[rev-vdW-DF2] AlCl on Al/Rh-terminated RhAl(110) in the presence of preadsorbed Al(CH3) (5.9 × 10¹⁴ cm⁻²), 1.01 nm² cell: net Bader charge on the adsorbate = 0.89 e, work function change on adsorption = 0.10 eV, highest harmonic wavenumber of the adsorbate = 475 cm-1
[rev-vdW-DF2] Co(acac)2 adsorbed on Si-terminated CoSi2(111) precovered with 6.1 Co per nm², 1.49 nm² cell, acac: acetylacetonate: net Bader charge on the adsorbate = -0.61 e, work function change on adsorption = -0.78 eV, highest harmonic wavenumber of the adsorbate = 3111 cm-1
[rev-vdW-DF2] CH3CH2OH adsorbed on Rh(111) precovered with 1.9 acac per nm², 1.57 nm² cell, acac: acetylacetonate: net Bader charge on the adsorbate = 0.11 e, work function change on adsorption = -0.20 eV, highest harmonic wavenumber of the adsorbate = 3081 cm-1
[rev-vdW-DF2] TaBr5 adsorbed on the Si-terminated TaSi2(10-12) surface pre-covered by 6.5 I nm⁻², 1.53 nm² cell (remark: the surface itself rearranges; an adsorbed state may be short-lived; the search may have missed a lower arrangement of the layer): net Bader charge on the adsorbate = -0.07 e, work function change on adsorption = -0.06 eV, highest harmonic wavenumber of the adsorbate = 272 cm-1
[rev-vdW-DF2] MoO2Br2/Mo3Si(110) (Si-terminated, Si precoverage 20.7 nm⁻²), 1.35 nm² cell (remark: the surface itself rearranges; the layer rearranges into a lower form than its reference; an adsorbed state may be short-lived; the layer is metastable): net Bader charge on the adsorbate = -2.22 e, highest harmonic wavenumber of the adsorbate = 680 cm-1
[rev-vdW-DF2] Ti(N(CH3)2)2Cl2 adsorbed on Al-terminated γ-TiAl(110) precovered with 3.7 N(CH3)2 per nm², 1.37 nm² cell: net Bader charge on the adsorbate = -0.06 e, work function change on adsorption = 0.11 eV, highest harmonic wavenumber of the adsorbate = 3030 cm-1
[rev-vdW-DF2] CO on Al/Co-terminated CoAl(110) in the presence of preadsorbed AlCl (6.6 × 10¹⁴ cm⁻²), 0.91 nm² cell: net Bader charge on the adsorbate = -0.35 e, work function change on adsorption = 0.06 eV, highest harmonic wavenumber of the adsorbate = 1929 cm-1
[rev-vdW-DF2] atomic C adsorbed on Al-terminated D023-ZrAl3(110): net Bader charge on the adsorbate = -2.33 e, work function change on adsorption (one adsorbate per 1.47 nm²) = 0.04 eV, highest harmonic wavenumber of the adsorbate = 857 cm-1
[r2SCAN+rVV10] Si2Cl6 adsorbed on fluorinated rutile TiO2(110), with 5.2 terminal F and 5.2 bridging F per nm², coverage 0.87 per nm², intact (remark: the surface is metastable, as it has a lower form; at best metastable, as a reacted form is lower in r2SCAN+rVV10): net Bader charge on the adsorbate = 0.05 e, vacuum level shift on adsorption = -0.01 eV
[r2SCAN+rVV10] MeOH adsorbed on bare diamond(100), with symmetric dimers (2×1), coverage 0.99 per nm², intact (remark: a lower magnetic state wasn't used; at best metastable, as a reacted form is lower in r2SCAN+rVV10): net Bader charge on the adsorbate = 0.01 e, vacuum level shift on adsorption = -0.43 eV
[rev-vdW-DF2] Si2Cl6 adsorbed on Ni/Si-terminated NiSi(111) precovered with 5.2 Cl per nm², 1.16 nm² cell: net Bader charge on the adsorbate = 0.00 e, work function change on adsorption = -0.07 eV, highest harmonic wavenumber of the adsorbate = 593 cm-1
[r2SCAN+rVV10] WCl5 adsorbed on Ge(100)-(2×1), with one Cl on each dimer atom, coverage 0.78 per nm², intact: net Bader charge on the adsorbate = -0.08 e, vacuum level shift on adsorption = 0.22 eV, magnitude of the adsorbate's Hirshfeld spin moment = 0.95 μB